Simulation summary

According to r2SCAN+rVV10, Lu₅PtTe₄ (space group #166) has an energy of formation of -1.32 eV per atom.

At the r2SCAN level, Ir₃PaSc₂Zr₄ (space group #127) shows a volume of 21.6 Å³ per atom.

According to r2SCAN, AlF₅Sn (space group #4) has a volume of 13.4 Å³ per atom.

At the PBEsol, Reuss's bound at 300 K level, CrB-type BTi shows a Reuss bulk modulus at 300 K by PBEsol of 210 GPa.

According to PBEsol, F₃Pb (space group #148) has a strongest Raman line above 50 cm⁻¹ of 475 cm⁻¹, a scattering efficiency of the strongest Raman line above 50 cm⁻¹ of 12246.3 10⁻⁹ per cm and steradian, a scattering efficiency of all the Raman lines above 50 cm⁻¹, longitudinal ones aside of 15096.4 10⁻⁹ per cm and steradian, a share of the strongest Raman line in the area of all above 50 cm⁻¹, longitudinal ones aside of 81 % and a highest vibration at Γ, without the longitudinal shift of 475 cm⁻¹.

According to r2SCAN+rVV10, ClInS₃Zr (space group #11) has a mean electron mass of 0.61 electron masses.

At the HSE06 level, Na2(BF4)(BH4) (space group Amm2) shows a computed least direct gap of 7.58 eV.

At the r2SCAN level, AuTaTi₂ (space group #225) shows an energy of formation of -0.13 eV per atom.

At the PBEsol level, Al₂Ga₃O₁₂Sc₃ (space group #230) shows a static permittivity of 20.9.

According to PBE, GaIrSi (space group #216) (wavelength: 532, thickness: 10) has a chroma C* of 12, a share of sunlight that a flat surface absorbs of 32 %, a share of daylight that a film 10 nm thick passes of 41 % and a width of the hyperbolic range of photon energy of 0.00 eV.

According to r2SCAN, AcIn₂Ra (space group #123) has a net moment of 0.00 μB per atom.

According to r2SCAN, Ag₂Nb₄O₁₁ (space group #9) has a density of 6.09 g/cm³, an energy above competing phases of 4 meV/atom and a cohesive energy of 6.11 eV/atom.

According to r2SCAN, Al₂BaO₈Si₂ (space group #14) has an energy of formation of -3.28 eV per atom. Measurements on Al2BaO8Si2 (phase not stated) find a formation enthalpy of -4222.1 kJ/mol (298 K).

According to HSE06, Na₂PbSr (space group #194) has a computed band gap of 0.00 eV.

According to r2SCAN+D4, NbTe4I (space group P-1) has a density-of-states mass of the electrons of 2.12 mₑ, an electrons' least distance to the next band, among the states near their edge of 0.62 eV, an electron mass in the lightest direction of 0.36 mₑ, an electron mass in the heaviest direction of 2.35 mₑ, an electrons' distance to the next band at their edge of 1.12 eV and a density-of-states mass of the holes of 0.99 mₑ.

At the phonons alone in r2SCAN, at 300 K level, Nb₂ReTc (space group #225) shows a mean free path of electrons at 300 K of 38.0 nm.

According to r2SCAN+rVV10, GePbTe₂ (space group #160) has an energy of formation of -0.23 eV per atom.

At the r2SCAN+rVV10 level, ClHSc (space group #166) shows a plasmonic quality −ε1/ε2 at 633 nm of 0.00 and a reflectance at 633 nm of 34 %.

At the r2SCAN level, As₆Ca₅Sn₂ (space group #55) (non-spin-polarized) shows an energy of formation of -1.04 eV per atom.

According to rev-vdW-DF2, BiGeI (space group #166) has a density of 5.83 g/cm³, an energy above competing phases of 160 meV/atom and a states at Fermi level of 0.07 per eV per atom.

At the r2SCAN+rVV10 level, GePdSe (space group #198) shows a net moment of 0.00 μB per atom.

According to r2SCAN, Mg(SCN)2 (space group Pnnm) has a net moment of 0.00 μB per atom.

According to r2SCAN+rVV10, As₂Mg₂Mn (space group #164) has a largest atomic moment of 4.48 μB, a magnetisation of 0.00 T and a lead of parallel spins over the best other order of -15 meV per magnetic atom.

At the r2SCAN's bands with HSE06's correction to the gap (with spin-orbit coupling) level, BaBiO₆SrTa (space group #4) (temperature: 300, carriers: holes, doping: 19) shows a computed band gap with spin-orbit coupling of 3.51 eV.

According to HSE06, BiO₄P (space group #141) has a computed band gap of 5.89 eV. When BiO4P (phase not stated) is measured, the band gap is 3.7 eV.

According to HSE06, Ca5AsCl7 (space group R-3m) has a computed band gap of 3.49 eV.

According to r2SCAN+rVV10, Cu2WS4 (space group P-42m) has a volume of 21.5 Å³ per atom.

At the r2SCAN+rVV10 level, Al₂KNaTe₄ (space group #82) (remark: without LO-TO splitting) shows a top optical phonon of 337 cm⁻¹.

At the r2SCAN level, Ba₂La₂Sb₃ (space group #199) shows an energy of formation of -1.32 eV per atom.

According to derived from HSE06 and from r2SCAN's bands fitted to HSE06's (with spin-orbit coupling), gamma-N₅P₃ has a computed band gap with spin-orbit coupling of 4.14 eV. As measured, N5P3 (amorphous) has an optical gap of 5.1 eV (film, approximate value).

At the r2SCAN level, Li4RuRhSi3 (space group P3m1) shows a net moment of 0.00 μB per atom.

According to r2SCAN, BaYAgS3 (space group C2/m) has an energy of formation of -1.89 eV per atom.